Computed values

tetragonal Mg$_2$ScPb [P4/mmm]
functional: hybrid DFT (HSE06)
softest optical mode frequency at q = 0 (negative if unstable): 123.7 cm⁻¹

half-Heusler MgPtSb [F-43m], -0.5% biaxial strain in the (110) plane
functional: hybrid DFT (HSE06)
softest optical mode frequency at q = 0 (negative if unstable): 138.7 cm⁻¹

trigonal BeCd$_3$S$_3$Se [P3m1], under an applied pressure of 1 GPa
functional: r2SCAN+D4
softest optical mode frequency at q = 0 (negative if unstable): 27.98 cm⁻¹
one-third of the trace of the high-frequency dielectric tensor: 5.564
long-wavelength refractive index n$_∞$ averaged over polarisation directions: 2.359

tetragonal Hg$_2$ZnSe$_2$Te [I$\bar{4}$m2]
functional: DFT (LDA)
softest optical mode frequency at q = 0 (negative if unstable): 20.21 cm⁻¹

RbAgI2O6 [Pm], on the lattice of RbKI2O6
functional: DFT (r2SCAN)
softest optical mode frequency at q = 0 (negative if unstable): -52.83 cm⁻¹
one-third of the trace of the high-frequency dielectric tensor: 3.674
long-wavelength refractive index n$_∞$ averaged over polarisation directions: 1.917

triclinic ordered In$_{0.5}$Ga$_{0.25}$Al$_{0.25}$Sb$_{0.75}$As$_{0.25}$ [P1], +2% (001) biaxial strain, out-of-plane dimension fixed
functional: DFT (PBEsol)
softest optical mode frequency at q = 0 (negative if unstable): 49.46 cm⁻¹

rhombohedral Ge$_3$Si$_4$ [R$\bar{3}$m]
functional: DFT (PBEsol)
softest optical mode frequency at q = 0 (negative if unstable): 46.26 cm⁻¹
isotropic average of the lattice thermal conductivity tensor at room temperature: 62.96 W/m·K
κ$_L$ (⊥ c, 300 K): 69.90 W/m·K
lattice thermal conductivity parallel to c (300 K): 49.09 W/m·K
average κ$_L$ at room temperature (isotopically pure): 72.17 W/m·K

LuScTa2O8 [C2]
functional: DFT (PBEsol)
softest optical mode frequency at q = 0 (negative if unstable): 107.2 cm⁻¹
one-third of the trace of the high-frequency dielectric tensor: 5.108
long-wavelength refractive index n$_∞$ averaged over polarisation directions: 2.260

cubic RuAgZnSn [F$\bar{4}$3m]
functional: HSEsol
remark: doubtful: differences from other cells or methods may come from unequal k-meshes, smearings or other settings
softest optical mode frequency at q = 0 (negative if unstable): 111.7 cm⁻¹

rhombohedral NaScAg$_2$Cl$_6$ [R3], +1.5% (0001) biaxial strain, out-of-plane dimension fixed
functional: DFT (r2SCAN)
softest optical mode frequency at q = 0 (negative if unstable): 32.47 cm⁻¹
one-third of the trace of the high-frequency dielectric tensor: 3.361
long-wavelength refractive index n$_∞$ averaged over polarisation directions: 1.833
birefringence (n$_e$ − n$_o$): -0.045

cubic zinc selenide (ZnSe) [Fm$\bar{3}$m], ε$_{biax}$ = +1% in the (001) plane
functional: DFT (LDA)
softest optical mode frequency at q = 0 (negative if unstable): 63.78 cm⁻¹

AlScIn2N4 [P2/m]
functional: DFT (PBEsol)
softest optical mode frequency at q = 0 (negative if unstable): 124.3 cm⁻¹
one-third of the trace of the high-frequency dielectric tensor: 8.656
isotropic average of the lattice thermal conductivity tensor at room temperature: 5.651 W/m·K
average κ$_L$ at room temperature (isotopically pure): 5.653 W/m·K
long-wavelength refractive index n$_∞$ averaged over polarisation directions: 2.942

tetragonal ordered MgSi$_{0.5}$Ge$_{0.5}$P$_2$ [I$\bar{4}$]
functional: AM05
softest optical mode frequency at q = 0 (negative if unstable): 108.6 cm⁻¹

orthorhombic La$_2$WN$_4$ [Fddd]
functional: DFT (r2SCAN)
softest optical mode frequency at q = 0 (negative if unstable): 62.02 cm⁻¹
one-third of the trace of the high-frequency dielectric tensor: 6.476
long-wavelength refractive index n$_∞$ averaged over polarisation directions: 2.545

cubic VPd$_2$Al [Fm$\bar{3}$m]
functional: SevenNet-0 (machine-learned potential)
remark: not the ground state
softest optical mode frequency at q = 0 (negative if unstable): 67.91 cm⁻¹

AlNb2C2 [Immm], on the lattice of ZrNb2C2
functional: DFT (r2SCAN)
softest optical mode frequency at q = 0 (negative if unstable): 85.03 cm⁻¹